Calculated properties

α-cristobalite SiO₂(101) surface with a coverage of 4.9 F/nm², etch step (*O)3SiF + H(g) → (*O)2SiHF + *O• (H• breaking the Si-O back bond, from the Si side), cell area 1.63 nm² | r2SCAN+rVV10 | highest occupied level of the slab (before the step, relative to vacuum): -9.39 eV | lowest unoccupied level of the slab (before the step, relative to vacuum): -2.33 eV | change in the cell's outward dipole (with the products adsorbed, from the surface before the step): 0.09 e Å
β-Si₃N₄(0001) with a mixed termination of 6.0 NH₂ nm⁻² and 6.0 NH nm⁻², etch step (*N)2SnF2 + HF(g) + H2O(g) → (*N)SnF3···*NH + H2O(g) (HF adding across the Sn-N back bond, with H2O as the proton's relay; once the site has reacted with 1 HF; Sn in place of the reacting Si atom; the site also has a dative bond to *NH2), cell area 1.50 nm² | r2SCAN+rVV10 | highest occupied level of the slab (after the step, with any gaseous product gone, relative to vacuum): -4.97 eV | lowest unoccupied level of the slab (after the step, with any gaseous product gone, relative to vacuum): -0.98 eV | change in the cell's outward dipole (after the step, with any gaseous product gone, from the surface before the step): -0.21 e Å
Si(111):H (1 H per top Si), etch step (*Si)3Si• + F2(g) → (*Si)3SiF + F(g) (the dangling bond taking F from F2), cell area 1.15 nm² | r2SCAN+rVV10 (remark: its k-points omit Γ, so the gap may be too wide) | highest occupied level of the slab (before the step, relative to vacuum): -5.06 eV | lowest unoccupied level of the slab (before the step, relative to vacuum): -3.96 eV
(0001) surface of fluorinated α-Al₂O₃, 10.2 F atoms/nm², 1.37 nm² supercell with the surface rebuilt | r2SCAN+rVV10 (remark: the starting site has a lower form; the surface has many rebuilt forms, and lower ones may exist) | highest occupied level of the slab (relative to vacuum): -9.35 eV | lowest unoccupied level of the slab (relative to vacuum): -3.22 eV